Simulation summary

formula & space group & functional & remark & c-axis coefficient of thermal expansion (CTE) at 300 K [ppm/°C] & expt. \\
\hline
wurtzite cadmium(II) selenide & - & DFT (PBEsol) & doubtful & 2.474 & linear thermal expansion coefficient 2.8 10⁻⁶/K (hexagonal, single crystal, along c) \\
wurtzite CuI & P63mc & DFT (PBEsol) & doubtful & 11.83 & CuI (F-43m): linear thermal expansion coefficient 19.2 10⁻⁶/K \\